DFT results

Q: What does r2SCAN+rVV10 give for the 2D heterostructure Mo0.75W0.25S2/GaSe?
A: The E_b is 14.80 meV Å⁻², the interlayer separation is 3.492 Å and the interface dipole potential step is 0.048 eV.

Q: What does r2SCAN+rVV10 give for the 2D heterostructure SnS/In2Se3-oct (remark: unreliable, as it has next to no gap)?
A: The E_b is 17.67 meV Å⁻², the interlayer separation is 3.298 Å and the interface dipole potential step is -0.738 eV.